Computed values

ordered In0.5Al0.5P0.75Sb0.25 [Amm2], Ima2-ordered
functional: GGA-PBEsol
energy of formation: -0.2 eV per atom

C4Si2TaW [P3m1]
functional: r2SCAN meta-GGA
energy of formation: 0.0 eV per atom

Sn3Se2Te4 [P3m1]
functional: PBE+D3(BJ)
volume: 28 Å³ per atom

ordered Hf0.5Zr0.5GeSe4 [P2]
functional: HSE06@PBE
theoretical band gap: 1.4 eV